Calculated properties

r2SCAN molecular dynamics run on a-Si3N4 with F and NH (rearranged structure), one impact of a neutral 25 eV H atom, 0° incidence, line of flight 1.77 Å from H located 0.7 Å above the top and 1.30 Å from N located at the top, surface temperature 0 K, depths relative to the host's highest atom, below positive (remark: the total energy wasn't well conserved; one trajectory, not a mean; a learned potential made the glass) finished: kinetic energy carried by the projectile 0.1 fs into the trajectory = 25.02 eV, kinetic energy carried by the projectile 1 fs into the trajectory = 25.01 eV, kinetic energy carried by the projectile 2 fs into the trajectory = 24.94 eV, kinetic energy carried by the projectile 2.9 fs into the trajectory = 24.52 eV, kinetic energy carried by the projectile 3.8 fs into the trajectory = 23.45 eV, kinetic energy carried by the projectile 4.8 fs into the trajectory = 20.42 eV
r2SCAN molecular dynamics run on initially clean Si(100)-p(2×2) buckled-dimer surface with Cl at a coverage of 10.2 × 10¹⁴ cm⁻², one impact of a neutral 35 eV Ar atom, perpendicular incidence, impact site 0.1 Å from the centre of the largest hollow among the top atoms, path missing Cl (1.1 Å below the top) by 0.29 Å and Si (3.0 Å below the top) by 0.60 Å, slab temperature 0 K, depth origin at the host's highest atom, increasing downward (remark: one trajectory, not a mean) finished: kinetic energy carried by the projectile 45.7 fs into the trajectory = 1.83 eV, kinetic energy carried by the projectile 68.7 fs into the trajectory = 1.02 eV, kinetic energy carried by the projectile 104.6 fs into the trajectory = 0.55 eV, kinetic energy carried by the projectile 142.7 fs into the trajectory = 0.53 eV, kinetic energy carried by the projectile 220.7 fs into the trajectory = 0.54 eV, kinetic energy carried by the projectile 259.5 fs into the trajectory = 0.53 eV